1. W (110) on In2O3 (01−12) (corundum structure): r2SCAN+rVV10 with HSE06 band edges (remark: the interface didn't stay intact) Schottky barrier height for electrons -0.71 eV
2. MgS1−xTex (x = 0.125)/MgS1−xSex (x = 0.9375) heterostructure grown on InP(001): HSE06 + spin-orbit coupling conduction band discontinuity ΔEc (positive if higher in MgS0.0625Se0.9375) -0.098 eV, valence band discontinuity ΔEv (positive if higher in MgS0.875Te0.125) 0.256 eV, computed band gap of MgS0.875Te0.125 3.386 eV, computed band gap of MgS0.0625Se0.9375 3.544 eV
3. Cu3Al (001)/Y6WO12 (10-11): r2SCAN+rVV10 (remark: this method failed a lab check: work of separation) W_sep 2.33 J/m^2
4. P4/mmm MnIr(110) on R3m InSe(0001): r2SCAN+rVV10 with HSE06 band edges (remark: this method failed a lab check: a barrier's change between two metals on one substrate) Schottky barrier height for electrons 0.10 eV, Schottky barrier height for holes 1.03 eV
5. I4/m Nb4N5(001) on F-43m InSb(110): r2SCAN+rVV10 shortest film–substrate distance 2.92 Å, interface dipole -1.15 eV
6. HgCdO2 (11-1) on top of AlGaAs2 (100) [zincblende (110)]: r2SCAN+rVV10 with HSE06 band edges valence band discontinuity ΔEv (positive if higher in HgCdO2) -1.55 eV, conduction band discontinuity ΔEc (positive if higher in HgCdO2) -1.45 eV
7. LaOF (001)/Ti (10-10): r2SCAN+rVV10 (remark: this method missed its lab check) static relative permittivity of the film normal to the interface 10.7
8. a-Ta0.8Y0.2O2.3 gate dielectric on 4H-SiC: r²SCAN (remark: a learned potential made the glass) gate dielectric density 7.007 g cm⁻³, insulator ε∞ 3.989
9. monoclinic MoTe2 (001)/MnS (100): r2SCAN+rVV10 shortest film–substrate distance 3.41 Å, interface dipole -0.03 eV
10. PbHfxSn1−xO3 (x = 0.5)/SrxPb1−xZrO3 (x = 0.5) heterostructure grown on PbHf0.5Sn0.5O3(001): a dielectric-dependent hybrid + spin-orbit coupling (remark: this method failed a lab check: barrier for electrons) conduction band discontinuity ΔEc (positive if higher in Sr0.5Pb0.5ZrO3) 0.915 eV
11. R-3m Sb(0001) on Pbcn MgTe2O5(010): r2SCAN+rVV10 shortest film–substrate distance 3.06 Å, interface dipole -0.18 eV
12. P6/mmm YbSi2(11-20) on P-6m2 InSe(0001): r2SCAN+rVV10 with HSE06 band edges (remark: this method failed a lab check: a barrier's change between two metals on one substrate) Schottky barrier height for electrons -0.31 eV, Schottky barrier height for holes 1.41 eV
13. F-43m TiPtSn(110) on F-43m BN(110): r2SCAN+rVV10 W_sep 1.59 J/m^2, shortest film–substrate distance 2.01 Å, interface dipole -0.96 eV
14. ZrN contact on AlGaN2 (000-1): r2SCAN with HSE06 band edges (remark: this method failed its lab check) Schottky barrier height for electrons 2.32 eV, Schottky barrier height for holes 1.86 eV
15. TbHg (110)/AlGaN2 (100) [wurtzite (11-20)]: r2SCAN+rVV10 (remark: this method failed a lab check: work of separation) W_sep 2.12 J/m^2
16. IrGa contact on AlGaAs2 (001): r2SCAN with HSE06 band edges (remark: this method failed its lab check) Schottky barrier height for electrons 0.84 eV, Schottky barrier height for holes 0.90 eV